Simulation summary

formula, case, functional, remark, result
copper interstitial close to the amorphous SiO2/amorphous InGaZnO4 interface, "0.2 Å inside a-InGaZnO4 from interface 2, O coordination number 4 (q = +3) and 2 (q = +1)", hybrid DFT (HSE06), one site in one model; one charge is only metastable; the glass itself may hold the carrier; not converged with the cell's size, transition level above valence band of amorphous InGaZnO4 (+3/+2) -0.29 eV; transition level below conduction band of amorphous InGaZnO4 (+3/+2) 2.92 eV; transition level above valence band of amorphous SiO2 (+3/+2) 0.86 eV; transition level below conduction band of amorphous SiO2 (+3/+2) 6.61 eV
V_O + N near the interface of a-Al2O3 on a-InGaZnO4, "d_int = 2.5 Å (in a-InGaZnO4, from interface #2)", HISS, one site in one model; the glass itself may hold the carrier; the defect moves or rebonds away from this site; includes a wider rearrangement of the stack; an unsure charge correction; the same calculation in HSE06 missed its lab check, transition level above valence band of amorphous InGaZnO4 (+4/-1) 2.65 eV
carbon substituting for oxygen near the interface of amorphous HfO2 on amorphous InGaZnO4, "d_int = 1.0 Å (in a-InGaZnO4, from interface #2)", HISS, one site in one model; one charge is only metastable; includes a wider rearrangement of the stack; the same calculation in HSE06 missed its lab check, transition level above valence band of amorphous InGaZnO4 (+4/+3) 5.16 eV